Computed values

formula & space group & case & method & remark & result \\
\hline
amorphous InGaZnO$_{4}$ (a-InGaZnO$_{4}$) & - & O atom (bonded to 2 In and 2 Zn; 3.70 Å from the defect) at interstitial H (charge +1; as a hydroxyl; nearest metals Ga at 2.3 Å, In at 2.6 Å, Ga at 2.6 Å, Zn at 2.7 Å and Ga at 2.9 Å) & LAK on r2SCAN geometries & such values missed their lab check; a learned potential made the glass & quadrupole coupling C_Q of ¹⁷O -3.05 MHz \\
Cu in place of one Si atom in the top plane of the Si-terminated hexagonal MoSi2(10-11) surface & - & - & rev-vdW-DF2 & - & height of Cu above the clean surface's top atoms 0.12 Å; displacement of Cu from the lattice site 0.39 Å; distance from Cu to the nearest Si 2.36 Å; distance from Cu to the nearest Mo 2.62 Å; Bader charge of Cu -0.06 e; largest displacement of a host atom 0.22 Å \\
monoclinic ZrO$_{2}$, space group P21/c, with Gd on 6.25% and Ta on 6.25% of cation sites & - & 0 GPa, Zr$_{28}$Gd$_{2}$Ta$_{2}$O$_{64}$ quasirandom supercell, single configuration & HSE06 & - & mean static permittivity (at fixed strain) 19.9; lowest principal static permittivity (at fixed strain) 16.5; middle principal static permittivity (at fixed strain) 20.7; highest principal static permittivity (at fixed strain) 22.5 \\
Si-H cleavage by H2O(l) in SiF$_{3}$-H & - & +3 explicit H2O, pure H2O, associative & B3LYP-D4/C-PCM & this method missed its lab check & Gibbs energy rise at 25 °C (between the two points that set ωB97M-V's barrier) 64.4 kJ/mol \\
HfO2/SiO2 on Si(110) & - & Si dangling bond (backed by three Si, a centre of the Pb family) near the interface, 0.9 Å into the Si from interface 4, the lower (110) face of Si against SiO2 & TASK & one site in one model; the same calculation in HSE06 failed its lab check & transition level above valence band of Si (0/-1) 0.79 eV \\
Ru & P6$_{3}$/mmc & substitutional niobium dopant (NbRu) & RPBE + defect scattering theory & - & residual resistivity in the dilute limit (averaged over directions) 2.58 μΩ cm per at.% \\
amorphous Ga$_{2}$O$_{3}$ (a-Ga$_{2}$O$_{3}$) & - & Ga atom (bonded to 4 O; 3.99 Å from the defect) at interstitial H (charge +1; as a hydroxyl; nearest metals Ga at 2.3 Å, Ga at 2.4 Å, Ga at 2.4 Å, Ga at 2.8 Å and Ga at 3.0 Å) & r²SCAN & not checked against measurements; a learned potential made the glass; without the cell's charged background, about 0.2 eV higher per unit of positive charge; with the core hole its sign may differ & initial-state Ga 1s binding-energy shift (relative to its element's mean in the defect-free film) 0.32 eV; initial-state Ga 1s binding-energy shift (relative to the same atom without the defect) 0.06 eV \\
Al$_{2}$O$_{3}$/In$_{0.5}$Ga$_{0.5}$As(110) & - & As atom (bonded to 2 Ga at 2.46 Å and 1 In at 2.67 Å; 2.5 Å from the defect's centre; 0.5 Å into the In0.5Ga0.5As from the interface) at a Ga dangling bond (backed by three As) (charge +1; 1.3 Å into the In0.5Ga0.5As from the interface) in a stack & r2SCAN ΔSCF on HSE06 geometries & atoms' shifts narrowly missed their lab check; one small model of the interface; the alloy is an ordered stand-in & core-level As 3d binding-energy shift (relative to the same atom without the defect) 0.54 eV \\
4H-SiC (000$\bar{1}$) surface with the remaining sites H-covered & - & reaction SiHCl(g) → SiHCl* (addition to dangling bonds; the Si atom bridges the two sites) at two neighbouring top atoms (bare C and bare C), surface cell area 0.98 nm² & rev-vdW-DF2//r2SCAN+rVV10 & r2SCAN+rVV10 missed its lab check on barriers; a spin crossing wasn't calculated; the saddle may be that of another motion & activation barrier (from the adsorbed state) 0.07 eV; transition-state energy (relative to the separated reactants) -2.89 eV; reverse barrier 1.78 eV \\
dissociation of gaseous NbCl$_{5}$(PH$_{3}$) into NbCl$_{5}$ and PH$_{3}$ & - & - & PBE0-D3(BJ)//ωB97X-D3(BJ) & not checked against measurements & bond dissociation energy at 0 K 0.63 eV \\
Hf$_{0.5}$Zr$_{0.5}$O$_{2}$ in the monoclinic P21/c phase with cation-site fractions of 12.5% Al and 6.25% Ti and a compensating O-site vacancy fraction of 3.12% & - & 0 GPa, Hf$_{13}$Zr$_{13}$Al$_{4}$Ti$_{2}$O$_{62}$ quasirandom supercell, single configuration & r²SCAN & - & mean static permittivity (at fixed strain) 19.0; lowest principal static permittivity (at fixed strain) 16.2; middle principal static permittivity (at fixed strain) 19.4; highest principal static permittivity (at fixed strain) 21.3 \\
BHN(C(CH$_{3}$)(NCH$_{3}$))(CH$_{3}$)* → Me-amd* + BH* on the Ni(111) surface & - & Me-amd: N,N'-dimethylacetamidinate & optB88-vdW//rev-vdW-DF2 & the same calculation in rev-vdW-DF2 missed its lab check & activation barrier from the adsorbed reactant 0.83 eV \\